Simulation summary

N on O's site near the interface of SiO2 on Si3N4 (1.4 Å into the amorphous SiO2 from interface 2, at a site bonded to 2 Si) was studied in TASK (remark: one site in one model; shallow levels aren't counted), where its stable charge state q at EF = EV (amorphous Si3N4) equals 0.00 e and its stable charge state at the CBM of amorphous Si3N4 equals -1 e.